DFT results

## free-standing (111) slab of monoclinic (P21/c) ZrO2 with 5 cation layers, pristine surface
r2SCAN+rVV10 results
remark: not checked against measurements
surface stress along the cell's 7.33 Å edge (positive if tensile): 4.41 N/m
surface stress perpendicular to the cell's 7.33 Å edge (positive if tensile): 1.80 N/m
magnitude of the shear surface stress along the cell's 7.33 Å edge: 1.36 N/m